formula & space group & method & Gd 5d electron count per atom (filled states) & centroid of the occupied Gd 5d PDOS (E$_{VBM}$ = 0) [eV] & Gd 4f electron count per atom (filled states) & centroid of the occupied Gd 4f PDOS (E$_{VBM}$ = 0) [eV] & Sc 3d electron count per atom (filled states) & centroid of the occupied Sc 3d PDOS (E$_{VBM}$ = 0) [eV] \\
\hline
Gd$_3$ScO$_6$ & Cmc2$_1$ & r²SCAN & 1.2 & -2.27 & 7.1 & -2.04 & 1.3 & -2.20 \\